Calculated properties

Within r²SCAN, Cu3Au-type MnPt₃ is found to have a modulus of rigidity (G) of 94 GPa and a Young's modulus of 247 GPa.

Within r²SCAN, ThTiN2 (Pmmn) is found to have a mean atomic volume of 13.5 Å³ per atom.

Within r²SCAN, orthorhombic Ba₃Si₄ (No. 63) is found to have a ρ_calc of 3.90 g/cm3, an E_hull (compound itself excluded from the hull) of 57 meV atom⁻¹, a cohesive energy of 4.00 eV atom⁻¹ and a density of states at the Fermi level of 0.10 per eV per atom.

Within r²SCAN, rhombohedral C₃Ge₂Hf₂Nb₂ (No. 166) is found to have a magnetization M of 0.00 μB per atom.

Within r²SCAN+rVV10, rhombohedral Bi₆InMg₈ (No. 148) is found to have a ρ_calc of 6.13 g/cm3, an E_hull (compound itself excluded from the hull) of 30 meV atom⁻¹, a cohesive energy of 2.41 eV atom⁻¹ and a density of states at the Fermi level of 0.28 per eV per atom.

tetragonal CdPtZn₂ (No. 139) was studied in r²SCAN, where its ρ_calc equals 11.73 g/cm3, its E_hull (compound itself excluded from the hull) equals 97 meV atom⁻¹, its cohesive energy equals 2.73 eV atom⁻¹ and its density of states at the Fermi level equals 0.31 per eV per atom.

The (101̄1) surface of rhombohedral Ca₃OSn (No. 166) was studied in r²SCAN, where its surface energy equals 1.01 J m-2.

The (0001) surface of hexagonal Ga₃PtSr₂ (No. 187) was studied in r²SCAN (remark: on the Sr side of (0001), C next to Sr, H to Pt and Sr), where its CH₄ dissociation barrier starting from the gas-phase molecule at the r2SCAN level equals 1.04 eV, its r2SCAN dissociative adsorption energy of CH₄ (adjacent fragments) equals -0.07 eV and its TS energy for CH₄ bond scission calculated with the r2SCAN meta-GGA equals 1.04 eV.

Zn16PbGe8Si7As32 (P-4) was studied in r²SCANh, where its calculated bandgap equals 1.42 eV.

Within r²SCAN, tetragonal Ru₂Sn₂Sr (No. 139) is found to have a ρ_calc of 7.64 g/cm3, a cohesive energy of 4.45 eV atom⁻¹ and a density of states at the Fermi level of 0.363 per eV per atom.

Within r²SCAN, the (022̄1) surface of rhombohedral InNbO₃ (No. 160) is found to have a surface energy of 0.31 J m-2.

tetragonal As₂Ni₄Y (No. 136) was studied in r²SCAN, where its ΔH_f equals -0.65 eV atom⁻¹.